HSE06 on r2SCAN+rVV10 geometries run on Ruddlesden-Popper phase Ba2TiO4, (001) film at -2% biaxial strain, space group I4/mmm (remark: not checked against measurements) finished: calculated band gap = 3.42 eV